First-principles data

When Al2In2PAsSb2 [Amm2] is calculated with HSE06 hybrid DFT, the mean electron mass is 0.12 electron masses.

When Zr3Hf5N8O4 [Imm2] is calculated with DFT (PBEsol) (remark: doubtful: it relaxed to a cell whose proportions differ from the given one's by over 8%), the mean electron mass is 0.31 electron masses.

When MgNb2S4 [Pnnm] is calculated with r2SCAN meta-GGA (remark: doubtful), the mean electron mass is 0.59 electron masses.

When Ca3SO5 [Imm2] is calculated with HISS, the mean electron mass is 0.56 electron masses.

When TaNbCl6Br2 [C2] is calculated with rev-vdW-DF2, the mean electron mass is 1.98 electron masses.

When BiCa2F [P21/c] is calculated with HISS, the mean electron mass is 0.15 electron masses.

When GaInSSe [Cm] is calculated with rev-vdW-DF2, the mean electron mass is 0.24 electron masses.

When Bi3AsSe3O4 [Amm2] is calculated with r2SCAN meta-GGA (remark: doubtful), the mean electron mass is 0.42 electron masses.

We ran LAK on Ag2BeSiTe4 [I-4] (remark: doubtful) and found that its mean electron mass is 0.33 electron masses.

When Sr2ZnPAs [Cmc21] is calculated with GAM (remark: doubtful), the mean electron mass is 0.33 electron masses.

We ran optPBE-vdW on Ca2Sr2SiGe [Imma] and found that its mean electron mass is 0.36 electron masses.

When GaFrSSe [P-1] is calculated with DFT (PBEsol), the mean electron mass is 0.24 electron masses.

When CoSr3C3N3 [P63/m] is calculated with HSE06 hybrid DFT, the mean electron mass is 0.87 electron masses.

We ran rVV10 on a sheet of Bi3Sb3S2Te7 [P1] (2 layers) and found that its mean electron mass is 0.12 electron masses.

When Cd3PbSe2S2 [Cm] is calculated with DFT (PBEsol), the mean electron mass is 0.29 electron masses.

When Mg2Pb2As2O8ClF [C2] is calculated with HSE06 hybrid DFT, the mean electron mass is 1.30 electron masses.

When ZnMg2S2Se [Cmc21] is calculated with DFT (PBEsol), the mean electron mass is 0.20 electron masses.

When Pb3S2Te [C2/c] is calculated with LAK (remark: doubtful), the mean electron mass is 0.19 electron masses.

When CuZnCdInS4 [I-4] is calculated with HSE06 hybrid DFT, the mean electron mass is 0.17 electron masses.

We ran DFT-LDA on AuRbSeS2 [C2/c] and found that its mean electron mass is 0.53 electron masses.

When Zn3HgSe4 [P3m1] is calculated with N12 (remark: doubtful: the gap is so narrow that the bands may be inverted), the mean electron mass is 0.05 electron masses.

We ran r2SCAN meta-GGA on GaAgMg2Se2S2 [Fmm2] and found that its mean electron mass is 0.21 electron masses.

We ran r2SCAN meta-GGA on NbLi3O4 [Pmn21] and found that its mean electron mass is 3.51 electron masses.

When MoKCsOF5 [Imm2] is calculated with r2SCAN meta-GGA (remark: doubtful), the mean electron mass is 6.39 electron masses.